We ran GGA-PBEsol on the (10-10) MnPdS2 surface (R-3m, no. 166) (slab thickness = 5.4 Å) and found that its mean distance to the nearest neighbour is 2.208 Å, its distance between the film's outermost nuclei is 5.547 Å and its shortest distance between two atoms is 2.118 Å.
When the (010) Y2Ni2Sn surface (Immm, no. 71) (slab thickness = 8.3 Å) is calculated with r²SCAN, the mean distance to the nearest neighbour is 2.592 Å, the distance between the film's outermost nuclei is 7.290 Å and the shortest distance between two atoms is 2.203 Å.